First-principles data

WC gives half-Heusler NiTiSi a conduction-band effective mass of 0.87 m_e.
MACE-MPA-0 (machine-learned potential) gives trigonal NaPSeTe [P3m1] (at 3 gigapascals) a cell volume per atom of 29.0 Å³ per atom.
SevenNet-l3i5 (machine-learned potential) predicts that TiW2NbSi4 [Pmm2] has an E_form of -0.32 eV per atom.
PET-OMat-S (machine-learned potential) predicts that hexagonal WHfN2 [P-6m2] has a bulk modulus K of 307 GPa.
rev-vdW-DF2 predicts that tetragonal Ir2ThSi2 [P4/nmm] ((001) plane strained biaxially by +1.5%) has a density of states within about 0.2 eV of the Fermi energy of 0.510 states/eV per atom.
PBE+U gives rhombohedral Cr7Na6O14 [R-3] a largest on-site spin moment of 2.950 μ_B.
PBE+D3(BJ) gives trigonal AlGa3In2Sb6 [P3m1] (remark: doubtful) an isotropic shear modulus μ (Hill approximation) of 20.95 GPa, a Hill-averaged Young's modulus of 54.70 GPa, an elastic modulus C11 of 74.37 GPa, an elastic modulus C12 of 40.11 GPa, an elastic modulus C13 of 24.99 GPa and an elastic modulus C33 of 93.36 GPa.
WC gives monoclinic SnHfGeSi3N8 [Pm] (at 1.5 gigapascals) a calculated electronic band gap of 2.03 eV.
r2SCAN+D3(BJ) gives monoclinic W2SSe3 [P21/m] a configurational energy (Pmn21 ordering taken as zero) of -0.217 meV per atom.
DFT-PBE predicts that CaMnAsBi [I4/mmm] has a cell volume per atom of 24.5 Å³ per atom.
SevenNet-0 (machine-learned potential) predicts that orthorhombic Cu3Co5 [Fmm2] (remark: without LO-TO splitting) has a highest optical phonon frequency at Γ of 253 cm⁻¹.
rigid-ion Morse (force field) gives triclinic Li4GeO4 [P-1] a lowest q = 0 optical phonon frequency ν_opt (minus sign if imaginary) of 87.89 cm⁻¹.
PET-OMAD-S (machine-learned potential) gives AgAl3 [P4/mmm] (-3% biaxial strain in the (001) plane, other dimensions held) a ΔE vs. the undeformed cell of 21.05 meV per atom and a mean in-plane stress (negative in compression) of -7.562 GPa.
When SrCl2 (Fm-3m) is measured, the formation enthalpy is -828.4 kJ/mol, or -2.862 eV/atom (298 K). MS2 predicts that cubic SrCl2 (relaxed from the Pbcn phase) has an E_form of -2.65 eV per atom.
DFT (LDA) gives trigonal WNbSe3Te [P3m1] ((0001) plane strained biaxially by -1.5%) a density of states within about 0.2 eV of the Fermi energy of 0.788 states/eV per atom.
PBE+D3(BJ) gives trigonal InAsAl2P4 [P3m1] a calculated electronic band gap of 0.00 eV.